| formula | symmetry | method | volume [Å³/atom] |
|---|---|---|---|
| LuNbPd2Sn2 | I-42d | DFT-r2SCAN | 21.3 |